First-principles data

formula & space group & functional & calculated energy band gap [eV] \\
\hline
CoAuAg$_2$ & R3m & HSEsol & 0.00 \\